Calculated properties

According to r2SCAN+rVV10, a C atom (in C2F3; bonded to 2 F and C, and to Si of the surface) of reacted hexafluorobutadiene (split into C2F3 (on N and Si), C2F2 (on N and Si) and F (on Si)) on bare β-Si3N4(0001) (coverage 0.67 per nm²) (remark: the surface is metastable, as it has a lower form; other products may be lower) has a min. C-F bond distance of 1.36 Å, a C-F bond length (max) of 1.37 Å, a C-C bond distance of 1.53 Å, a distance from adsorbate C to the bonded surface Si atom of 1.95 Å and a vertical distance above the highest heavy atom of the adsorbate-free surface of 1.2 Å.